First-principles data

We ran r2SCAN+SOC on tetragonal Zn₃Rh₂Ni [P4/mmm] (in the unit cell of NiAu₂Zn₃) and found that its density of electronic states g(E) within roughly 0.2 eV on either side of the Fermi level is 0.549 states/eV per atom. We ran HSEsol+SOC on trigonal NbTaHfC₃ [P3m1] (-1.2% isotropic strain within the (11-20) plane) and found that its density of electronic states g(E) within roughly 0.2 eV on either side of the Fermi level is 0.210 states/eV per atom. We ran r2SCAN+rVV10 on Ni4LiSb [C2/m] and found that its density of electronic states g(E) within roughly 0.2 eV on either side of the Fermi level is 0.750 states/eV per atom. When orthorhombic AlPd₂Mg₂ [Immm] (uniaxial strain ∥ [001]: +1%) is calculated with DFT (r2SCAN), the density of electronic states g(E) within roughly 0.2 eV on either side of the Fermi level is 0.363 states/eV per atom, the strain energy per atom is 0.382 meV/atom and the uniaxial stress (+ tensile, − compressive) is 0.791 GPa. We ran DFT (r2SCAN) on NbTa2 [Fd-3m] (on the lattice of ZrTa2) and found that its density of electronic states g(E) within roughly 0.2 eV on either side of the Fermi level is 1.492 states/eV per atom, its direction-averaged ωp is 3.208 eV and its ⟨ρλ⟩ (orientational average) is 11.42 10⁻¹⁶ Ω m². When hexagonal diamond elemental tin [P6₃/mmc] is calculated with PBEsol+SOC, the density of electronic states g(E) within roughly 0.2 eV on either side of the Fermi level is 0.072 states/eV per atom. When orthorhombic PbGe₇ [Pmm2] is calculated with rSCAN, the density of electronic states g(E) within roughly 0.2 eV on either side of the Fermi level is 0.043 states/eV per atom. When orthorhombic Tl₃H₂Br [Immm] (under 1.5 GPa) is calculated with PBEsol+D3(BJ), the density of electronic states g(E) within roughly 0.2 eV on either side of the Fermi level is 0.230 states/eV per atom.